Simulation summary

| compound | symmetry | system | lab value | theory | remark | result |
|---|---|---|---|---|---|---|
| Hg4GeS6 | No. 9 | -0.75% biaxial strain in the (001) plane | unstrained Hg4GeS6 (low-temperature monoclinic, Cc): density = 6.88 g/cm³ | PBE | - | a-axis lattice constant 12.59 Å; lattice parameter b 7.291 Å; length of lattice vector c 12.78 Å; density 6.418 g cm⁻³; mean NN distance 2.410 Å; shortest Ge–X distance (X in the first shell) 2.211 Å |
| ZrSSe | - | atomically thin sheet | - | r2SCAN+rVV10 | doubtful | valence band maximum below the vacuum level 6.26 eV |